Simulation summary

Compound	System	Functional	Remark	Result
C2H5 adsorbed on Al/Ni-terminated NiAl(110)	-	rev-vdW-DF2	this method missed its lab check	formation energy (reference species: CH4(g), H2(g)) 1.50 eV
COOH(ads) on hex. MoSi2(10-11) (Si-term.)	-	RPBE//rev-vdW-DF2	the same calculation in rev-vdW-DF2 missed its lab check; the surface itself rearranges	formation energy w.r.t. H2O(g) + CH4(g) + H2(g) 2.11 eV
HCO adsorbed on the (100) face of CoSi terminated by both cobalt and silicon and already bearing 13.7 silicon adatoms per square nanometer	A = 1.17 nm²	rev-vdW-DF2	this method missed its lab check on clean surfaces; the surface itself rearranges	formation energy w.r.t. CH4(g) + H2O(g) + H2(g) 0.61 eV
interstitial Cl in amorphous In-Ga oxide (In:Ga = 1:1)	at a site where it rests at charge -1 as a chloride ion, with Cl bonded to In at 2.59 Å, In at 2.60 Å, In at 2.78 Å, Fermi level at the conduction band minimum, against ½Cl2	r²SCAN	a learned potential made the glass; not checked against measurements; one site in one model	defect formation energy, q = -1 -0.62 eV
an O vacancy in amorphous In-Ga-Zn oxide (In:Ga:Zn = 1:3:6)	mean over 3 sites with 4 Zn around the O site, Fermi level at the conduction band minimum, against ½O2	HSE	a learned potential made the glass; not checked against measurements; some of its traps are shallow in r2SCAN, and may ionise in a larger cell	defect formation energy, q = 0 3.69 eV
Cl_i in a-Ga-Zn-O (Ga:Zn = 1:1)	at a site where it rests at charge -1 as a chloride ion, with Cl bonded to Zn at 2.49 Å, Zn at 2.54 Å, Zn at 2.54 Å, Zn at 2.66 Å, Fermi level at the conduction band minimum, against ½Cl2	DD-PBE0	a learned potential made the glass; not checked against measurements; one site in one model; includes a lasting rearrangement of the glass	defect formation energy, q = -1 -1.53 eV
COOH adsorbed on IrAl(110) exposing both Al and Ir atoms	-	rev-vdW-DF2	this method missed its lab check	formation energy w.r.t. H2O(g) + CH4(g) + H2(g) 0.81 eV
SiClOC(CH3)(CHC(CH3)(O)) adsorbed on Sc/Si-terminated ScSi(010) (axes c < a < b)	-	rev-vdW-DF2	this method missed its lab check; the program warned about an electronic state	formation energy against CH4(g), H2O(g), SiH4(g), HCl(g) and H2(g) 0.67 eV
N on O's site in amorphous In-Ga-Zn oxide (In:Ga:Zn = 2:3:1)	at an O site originally bonded to Ga at 1.87 Å, Ga at 2.04 Å, In at 2.26 Å, In at 2.41 Å, Fermi level at the conduction band minimum, against ½N2 and ½O2	r²SCAN	a learned potential made the glass; not checked against measurements, and a related check on crystals missed; one site in one model; may include the glass's own relaxation	defect formation energy, q = +1 5.94 eV; defect formation energy, q = -1 3.82 eV
substitutional fluorine impurity (F_O) in amorphous Ga2O3	O site, pre-defect bonds to Ga of 1.82/1.91/1.95 Å, E_F = E_C, vs. ½F2 and ½O2	HISS	a learned potential made the glass; not checked against measurements; one site in one model	defect formation energy, q = +1 0.52 eV
substitutional N on the O site in amorphous In-Ga-O (In:Ga = 3:1)	oxygen position formerly bound to gallium (1.91 Å) and indium (2.20, 2.21, 2.33 Å), electron chemical potential at the CBM, atomic references ½N2 and ½O2	HISS	a learned potential made the glass; not checked against measurements, and a related check on crystals missed; a single hole may be bound too weakly; one site in one model	defect formation energy, q = 0 5.12 eV
molecular N2 trapped interstitially in an amorphous In/Ga/Zn oxide, In:Ga:Zn = 1:3:2	at a void-edge site hosting molecular N2 at q = 0, neither N coordinated to a metal, E_F = E_C, N2 gas reference	r²SCAN	a learned potential made the glass; not checked against measurements; without dispersion; one site in one model	defect formation energy, q = 0 0.66 eV
self-trapped holes (a peroxide at charge +2) in amorphous InGaZnO4 of low density (5.24 g/cm³)	on atoms within a few Å of an O site at the top of the valence band, originally bonded to Zn at 1.83 Å, Zn at 1.90 Å, In at 2.11 Å, Fermi level at the conduction band minimum, against the perfect film	HSE	a learned potential made the glass; not checked against measurements, and a related check on crystals missed; one site in one model	defect formation energy, q = +2 4.24 eV
CH3C(CH)CH adsorbed on W(110)	-	optB88-vdW//rev-vdW-DF2	the same calculation in rev-vdW-DF2 missed its lab check	formation energy (reference species: CH4(g), H2(g)) 1.97 eV
molecular N2 trapped interstitially in an amorphous In/Ga/Zn oxide, In:Ga:Zn = 5:1:3	at a site next to a void, relaxing in charge state 0 to molecular N2 with one N not bonded to any metal and the other bonded to Zn at 2.40 Å, Fermi level at the CBM, relative to N2 gas	HSE06 (relaxed in HSE06)	a learned potential made the glass; not checked against measurements; without dispersion; one site in one model	defect formation energy, q = 0 1.90 eV
substitutional N on the O site in amorphous In-Ga-O (In:Ga = 2:1)	where the host O had bonds of 1.83 Å to Ga and 2.03 and 2.11 Å to In, Fermi level at the bottom of the conduction band, with respect to 1/2 N2 and 1/2 O2	r²SCAN	a learned potential made the glass; not checked against measurements, and a related check on crystals missed; a single hole may be bound too weakly; one site in one model	defect formation energy, q = 0 4.71 eV
CH2CNC adsorbed on CH-precovered Ru(0001) with 7.9 CH per nm²	A = 1.02 nm²	r²SCAN+rVV10//rev-vdW-DF2	the same calculation in rev-vdW-DF2 missed its lab check on clean surfaces; the layer rearranges into a lower form than its reference	formation energy w.r.t. CH4(g) + NH3(g) + H2(g) 4.51 eV; shift in adsorption energy vs. the clean surface (positive if weaker) 0.37 eV
Ti(CH3NCH2)(N(CH3)2)3 adsorbed on Al-terminated Al3Ti(110)	-	r²SCAN+rVV10//rev-vdW-DF2	the same calculation in rev-vdW-DF2 missed its lab check	formation energy taking Ti(s), CH4(g), NH3(g) and H2(g) as the reference states 5.31 eV
an O vacancy near the interface of amorphous HfO2 on monolayer WS2	4.2 Å into the amorphous HfO2 from interface 1, at a site bonded to 3 Hf, Fermi level at the VBM of monolayer WS2, against O2 molecules	HISS	one site in one model; not checked against measurements	formation energy (q = +1) 3.95 eV; formation energy (q = 0) 6.40 eV
CHC(CF3)O/Cu(111)	-	rev-vdW-DF2	this method missed its lab check	E_f (vs. CH4(g), H2O(g), HF(g), H2(g)) 5.60 eV
V_O in a-Ga-Zn-O (Ga:Zn = 5:1)	site-averaged, E_F at the CBM, relative to ½O2	DD-PBE0	a learned potential made the glass; not checked against measurements	defect formation energy, q = +2 5.99 eV; defect formation energy, q = 0 3.91 eV
Rh(cod) adsorbed on Rh(111) precovered with 4.0 N per nm²	1.01 nm² cell, cod: 1,5-cyclooctadiene	r²SCAN+rVV10//rev-vdW-DF2	the same calculation in rev-vdW-DF2 missed its lab check on clean surfaces; the slab's lower magnetic state isn't used	formation energy relative to Rh(s), CH4(g) and H2(g) 7.20 eV; shift in adsorption energy vs. the clean surface (positive if weaker) -0.27 eV
interstitial O near the interface of amorphous HfO2 on amorphous InGaZn4O7	7.1 Å into the amorphous InGaZn4O7 from interface 1, bonded to 1 In + 1 O + 1 Zn at charge 0, bonded to 1 Ga + 1 In + 1 Zn at charge -2, Fermi level at the VBM of amorphous InGaZn4O7, against O2 molecules	r²SCAN	one site in one model; the defect moves or rebonds away from this site; not converged with the cell's size; not checked against measurements	formation energy (q = -2) 2.15 eV
Sc(acac)2 adsorbed on Al/Sc-terminated Al3Sc(111)	acac: acetylacetonate	rev-vdW-DF2	this method missed its lab check	formation energy taking Sc(s), CH4(g), H2O(g) and H2(g) as the reference states 4.28 eV